Simulation summary

With r²SCAN+rVV10, we obtain for Cd2TeSe [R3m] (remark: the crystal is unstable) an energy to give off solid Se of 1.38 eV per Se atom.
Calculations on ZrLa2CaSe6 [P-31m] with r²SCAN yield a calculated least direct gap of 1.97 eV.
Calculations on KSrGeNbO6 [F-43m] with r²SCAN yield a magnetic moment of 0.00 μB/atom.
Calculations on Nb3Li2O3 [I4/mmm] with r²SCAN yield a largest atomic moment of 0.30 μB, a magnetisation of 0.00 T, a size of the spin polarisation at Fermi level of 0.00 % and a lead of parallel spins over the best other order of -5 meV per magnetic atom.
Calculations on Zn4CO [P2_1] with r²SCAN yield a density of 5.71 g/cm³, an energy above competing phases of 101 meV/atom, a cohesive energy of 3.17 eV/atom and a states at Fermi level of 0.14 per eV per atom.
Calculations on Mg3B20 [R3m] with r²SCAN yield a formation energy of 0.00 eV/atom.
Calculations on WZr2N4 [P-1] with HSE yield a formation energy of -1.21 eV/atom.
With r²SCAN, we obtain for Ru8Ni8Sc6Si7 [Fm-3m] a density of 7.30 g/cm³, an energy above competing phases of 8 meV/atom, a cohesive energy of 5.70 eV/atom and a states at Fermi level of 0.51 per eV per atom.
With r²SCAN+U, we obtain for Mo2AlFeNa2O10 [P-6m2] a calculated band gap of 0.62 eV.
Calculations on Be2SiON2 [P6_3mc] with r²SCAN yield a formation energy of -1.76 eV/atom.
Calculations on Ti2VCoZnSi [P4/nmm] with r²SCAN yield a magnetic moment of 0.15 μB/atom.
Calculations on BaZnTi2N4 [P-62c] with r²SCAN yield a density of 4.37 g/cm³, an energy above competing phases of 15 meV/atom and a cohesive energy of 5.28 eV/atom.
With r²SCAN, we obtain for IrCu2O5 [Cmmm] a volume of 12.7 Å³/atom.
Calculations on Ag5S3 [P-43m] with r²SCAN+rVV10 yield a density of 6.88 g/cm³, an energy above competing phases of 214 meV/atom, a cohesive energy of 3.03 eV/atom and a states at Fermi level of 0.57 per eV per atom.
With r²SCAN+U, we obtain for Ni2BaSiO6 [P-6m2] a volume of 12.6 Å³/atom.
With r²SCAN, we obtain for WZnSiN4 [Pna2_1] a magnetic moment of 0.00 μB/atom.